Q: What does HSE06 give for the (010) surface plane of orthorhombic intermetallic SrGaBi (space group Pnma) (9.7 Å thick film) (remark: doubtful: it includes the strain energy of another functional's geometry)?
A: The surface energy γ is 0.6 J/m2.

Task: estimate the LDA result for the (10-11) surface plane of rhombohedral intermetallic Nb7Ir6 (space group R-3m) (8.9 Å thick film) (remark: doubtful: it includes the strain energy of another functional's geometry).
Answer: surface energy γ 3.2 J/m2

Task: estimate the HSE06 result for the (010) surface plane of monoclinic Ag2 Hg1 S3 Sn1 Te1 (space group Cm) (8.2 Å thick film).
Answer: surface energy γ 0.2 J/m2

Task: estimate the PET-OMat-S (machine-learned potential) result for the (001) surface of Hf2Ni2Zn3 (space group C2/m) (11.6 Å film).
Answer: surface energy γ 1.5 J/m2